Simulation summary

Task: estimate the r2SCAN result for ZnGeO$_3$ (R32) (fixed NiGeO$_3$ cell).
Answer: elastic constant C$_{33}$ 393.2 GPa, elastic constant C$_{44}$ 84.28 GPa, polycrystalline Poisson's ratio ν (Hill average) 0.339, isotropic aggregate V$_P$ 7.412 km/s, polycrystalline shear wave velocity 3.656 km/s and θ$_D$^el 577.0 K

Q: What does HSE06 give for Cu$_2$SrCaMg$_2$Si$_2$N$_6$ (C2)?
A: The electron effective mass is 0.41 m₀.

Task: estimate the r2SCAN+D3(BJ) result for C$_{16}$H$_{15}$ (P$\bar{1}$) (remark: doubtful).
Answer: reciprocal of the direction-averaged inverse hole effective mass 2.003 m₀

Q: What does r2SCAN+D3(BJ)-ATM give for Ca2Ti2SnO8 (C2/m) (+3% uniaxial strain along [001], other dimensions held)?
A: The calculated energy gap is 3.40 eV.

Task: estimate the PET-MAD-S 1.6+D3(BJ) (machine-learned potential) result for SnZnTe$_2$ (P3m1).
Answer: K$_0$ 25 GPa

Task: estimate the PET-OMAD-S (machine-learned potential) result for MgAl$_{10}$O$_{16}$ (R3m) (uniaxially strained by -1.6% along [1$\bar{1}$00]).
Answer: atomic volume 9.3 A^3/atom

Q: What does SCAN give for MgLa$_2$CrO$_6$ (R$\bar{3}$)?
A: The density of states N(E) averaged over approximately E$_F$ ± 0.2 eV is 0.492 states/eV per atom, the spin polarization near E$_F$ is 100 % and the largest local spin magnetic moment μ$_{spin}$ is 2.018 μB.

Q: What does r2SCAN+D3(BJ)-ATM give for Ta3SnGe5 (C2) (remark: doubtful: it includes the strain energy of another functional's geometry)?
A: The formation energy from the elements is -0.14 eV per atom.

Q: What does r2SCAN+rVV10 give for ScGe2InTe5 (P3m1)?
A: The atomic volume is 28.9 A^3/atom.

Q: What does PBEsol give for IrAu7 (Fm-3m)?
A: The formation energy from the elements is 0.16 eV per atom.

Q: What does optB88-vdW give for CsIrS2 (R3m)?
A: The K$_0$ is 76 GPa.

Q: What does PBEsol give for PbHg$_3$Te$_4$ (R3m)?
A: The electron effective mass is 0.08 m₀.

Q: What does SevenNet-l3i5 (machine-learned potential) give for Hf$_2$MnSe$_4$ (C2/m)?
A: The formation energy from the elements is -1.08 eV per atom.

Q: What does r2SCAN give for NaCuCoTeSe (P3m1)?
A: The net magnetization is 0.47 Bohr magnetons per atom.

Q: What does SevenNet-l3i5 (machine-learned potential) give for ZrCo$_5$ (F$\bar{4}$3m) (uniaxially strained by -1.2% along [111])?
A: The atomic volume is 12.7 A^3/atom.

Task: estimate the PET-OMat-S (machine-learned potential) result for Rb$_4$KNaLi$_2$Te$_4$ (I$\bar{4}$2m).
Answer: lowest zone-center optical phonon frequency (negative if imaginary) 25.30 cm^-1

Task: estimate the PBEsol result for HfNbCGe (P$\bar{3}$m1) (biaxial ε$_∥$ = +2.4%, (11$\bar{2}$0) plane).
Answer: density of states N(E) averaged over approximately E$_F$ ± 0.2 eV 0.378 states/eV per atom, strain energy 16.22 meV atom⁻¹ and average in-plane stress (σ$_{xx}$ + σ$_{yy}$)/2 (tensile > 0) 7.498 GPa

Measurements on Sc2Ge2O7 (C2/m) at ambient pressure find a refractive index of 1.847.
Task: estimate the HSE06+BSE result for thortveitite-type Sc$_2$Ge$_2$O$_7$ (pressurized to 9 GPa).
Answer: electron–hole binding energy of the lowest direct excitonic state 0.937 eV, energy of the first bright exciton 5.790 eV, strong optical absorption onset E$_{onset}$ at 10 μm⁻¹ 5.820 eV, reflectance at 589 nm 11.06 % and refractive index at a wavelength of 589 nm 1.997

Task: estimate the PBEsol+D3(BJ) result for CsCl-type NpSe (remark: without LO-TO splitting).
Answer: highest Γ-point phonon frequency 163 cm^-1

Q: What does MACE-MPA-0 (machine-learned potential) give for Sc$_3$Te$_4$ (I$\bar{4}$3d)?
A: The lowest zone-center optical phonon frequency (negative if imaginary) is -75.44 cm^-1.

Task: estimate the PBEsol result for Mn$_2$GeSe$_4$ (I$\bar{4}$2m).
Answer: electron effective mass 0.81 m₀

Q: What does PET-MAD-S 1.6 (machine-learned potential) give for Ag$_5$Cu$_3$ (I4mm)?
A: The elastic constant C$_{44}$ is 53.28 GPa, the polycrystalline Poisson's ratio ν (Hill average) is 0.332, the isotropic aggregate V$_P$ is 3.906 km/s, the polycrystalline shear wave velocity is 1.957 km/s and the θ$_D$^el is 263.8 K.

Q: What does r2SCAN give for Fe$_5$Co$_3$PtNi (P4mm) (remark: doubtful: it includes the strain energy of another functional's geometry)?
A: The formation energy from the elements is -0.14 eV per atom.

Q: What does HSE06 give for Ag$_2$CdGeO$_3$Se (Cm)?
A: The formation energy from the elements is -0.77 eV per atom.

Q: What does PET-OMAD-S (machine-learned potential) give for LuCdSn$_2$ (P4/nmm)?
A: The K$_0$ is 66 GPa.

Task: estimate the r2SCAN result for Y$_4$Sb$_3$Se (Pmm2).
Answer: lattice constant a 4.300 Å, lattice constant b 7.334 Å, c-axis lattice parameter 7.447 Å, density 5.655 g/cm³ and mean nearest-neighbor separation 3.073 Å

Task: estimate the MS-PBEl result for Mn$_3$Au$_{11}$ (C2/m).
Answer: net magnetization 0.92 Bohr magnetons per atom

Task: estimate the LDA result for Ca2Cu3Ga (R-3m).
Answer: formation energy from the elements -0.23 eV per atom

Q: What does HSE06 give for Ge4Sb2S7 (R-3m) (-3% uniaxial strain along [1-100], other dimensions held)?
A: The calculated minimum direct energy gap is 0.430 eV.

Q: What does r2SCAN give for MgNbOsAl (F$\bar{4}$3m)?
A: The lowest zone-center optical phonon frequency (negative if imaginary) is 171.9 cm^-1.

Q: What does r2SCAN give for AgHBr$_2$ (I4/mcm)?
A: The formation energy from the elements is -0.37 eV per atom.

Task: estimate the LDA result for PbH3Br (Cmc21).
Answer: formation energy from the elements 0.04 eV per atom